With r2SCAN+U, we obtain for CrO$_{24}$Sr$_{7}$Ta$_{4}$V$_{4}$ (space group P1) a highest magnetic moment on any atom of 3.14 μ_B, a volume magnetization μ$_{0M}$ of 0.00 T and an energetic preference for ferromagnetism over the lowest-lying alternative ordering of -6.6 meV per magnetic atom. With r2SCAN, we obtain for GaNb$_{4}$Se$_{8}$ (space group R3m) (remark: the magnetic order is undecided) a highest magnetic moment on any atom of 0.38 μ_B, a volume magnetization μ$_{0M}$ of 0.04 T and an energetic preference for ferromagnetism over the lowest-lying alternative ordering of 2 meV per magnetic atom.